| Formula | Symmetry | Method | Result |
|---|---|---|---|
| FrAgPuS3 | Cmcm | HSE06 hybrid DFT | computed Eg^dir 1.47 eV |
| monoclinic La(OH)S | P2_1/m | HSE06 hybrid DFT | computed Eg^dir 4.00 eV; computed Eg (with SOC) 3.68 eV |
| trigonal Cs2LiAlH6 | P-3m1 | HSE06 hybrid DFT | computed Eg^dir 3.79 eV; computed Eg (with SOC) 3.74 eV |
| rhombohedral Cs3SrIn3I8 | R-3m | r2SCAN+rVV10 | computed Eg^dir 3.17 eV; computed Eg (with SOC) 2.89 eV |